Simulation summary

1. SiO$_{2}$(101) (α-cristobalite, 4.9 single silanols/nm²), band of the O-H stretch of OH bonded to Hf and Si (one mode per cell) at the reacting site after the step O-Hf(OMe)3* → O-HfH(OMe)2* + H2C=O (earlier: Hf(OMe)4 monomer binds at O-H and loses OMe as MeOH), in-plane cell area of 1.6 nm²: r2SCAN+rVV10 (remark: the product may have lower forms) mean internuclear distance r of the bonds taking part in the stretch 0.969 Å, Cartesian IFC between the bonded atoms in the bond direction 46.3 eV/Å²
2. amorphous InGaZnO4 with 6.9 OH per nm², band of the O-H stretch of hydrogen-bonded OH bonded to Ga and In (one mode per cell) at the reacting site before the step O-H* + WF6 → O-WF5* + HF, 1.2 nm² cell: PBEsol (remark: one small patch, and a learned potential made the glass) mean internuclear distance r of the bonds taking part in the stretch 1.003 Å